First-principles data

PBEsol run on rhombohedral V2O3, (11-20)-oriented surface, 9.5-Å-thick slab finished: near-Fermi-level density of states (DOS, window half-width ≈ 0.2 eV) = 0.509 states/eV per atom, spin polarisation in the vicinity of the Fermi level = 34.22 %, maximum local spin moment = 1.008 Bohr magnetons
PBEsol run on scandium hafnium palladium silicide ScHfPd4Si2 (Amm2), indium-for-silicon substitution (next to 6 Pd and 3 Sc), 1 in every 8 substituted finished: ΔE_sub = 1.3 eV
r2SCAN run on ε-TaN (P-62m), (10-10)-oriented surface, 7.5-Å-thick slab finished: electron work function = 4.5 eV; vs measured: TaN (phase not stated): work function 4.3 eV (film, approximate, gate metal)
r2SCAN run on SiC (C2) finished: unit-cell parameter a = 4.276 Å, lattice constant b = 14.02 Å, c-axis length = 2.948 Å
HISS run on MgZr3 (Pmmn), neutral Mg vacancy, 32-atom cell finished: near-Fermi-level density of states (DOS, window half-width ≈ 0.4 eV) = 0.809 states/eV per atom
LDA run on CuI (P-3m1), sheet, 3 layers finished: EA = 3.4 eV; vs measured: CuI (F-43m): electron affinity 2.1 eV
r2SCAN+D3(BJ)-ATM run on calcium copper oxide CaCuO2 (Cmcm) finished: calculated Eg = 0.0 eV; vs measured: CaCuO2 (P4/mmm): band gap 1.5 eV
DD-RSH-CAM run on tin bromide SnBr2 (P6_3/m), neutral bromine self-interstitial, supercell size: 36 atoms finished: calculated largest energy gap near the Fermi level = 2.450 eV, total spin magnetic moment of the cell = 1 Bohr magnetons, maximum local spin moment = 0.252 Bohr magnetons; vs measured: undoped SnBr2 (Pnma): band gap 3.4 eV
r2SCAN run on Sr2GeO4 (Fddd), (010)-oriented surface, 10.4-Å-thick slab finished: EA = 2.1 eV
PBEsol run on indium gallium aluminum nitride InGa6AlN8 (P3m1), neutral vacancy on the nitrogen sublattice (site 7 of 8), pure-element reservoirs, 48-atom supercell finished: ΔEf = 3.7 eV
HSE06 run on calcium magnesium germanide CaMgGe (P4/nmm), (100)-oriented surface, 13.1-Å-thick slab finished: valence band maximum below the vacuum level = 3.5 eV
PBEsol run on In2Bi2S2SeTe3 (Imm2) (remark: doubtful: it relaxed to a cell whose proportions differ from the given one's by over 8%) finished: ΔEf = -0.1 eV/atom